DFT results

According to DD-PBE0 on HSE06 geometries, the Au<sub>Ga</sub> defect in zinc-blende AsGa (charge +1, spin 3/2, about C3v symmetry, nucleus: As with 4 Ga at 2.45 to 2.46 Å, 6.21 Å from the atom with the most spin, mean of 3 alike) (remark: the ground state is unsure; rough, as it's sensitive to the k-mesh) has a quadrupole coupling eQVzz/h of ⁷⁵As of 17.2 MHz.